Compound & Space group & Case & Method & Remark & Distance from the Mn atom to its nearest neighbour, Se (charge +1) [Å] & Displacement of the Mn atom from the lattice site (charge +1) [Å] & Distance from the Mn atom to its nearest neighbour, Se (charge 0) [Å] & Displacement of the Mn atom from the lattice site (charge 0) [Å] & Distance from the Mn atom to its nearest neighbour, Se (charge -1) [Å] & Displacement of the Mn atom from the lattice site (charge -1) [Å] \\
\hline
monoclinic arsenic triselenide & No. 14 & Mn on the As site, Wyckoff position 4e, coordinated by 3 Se at 2.42 Å on average & DD-RSH-CAM & this charge state isn't settled & 2.57 & 0.56 & 2.54 & 0.40 & 2.55 & 0.32 \\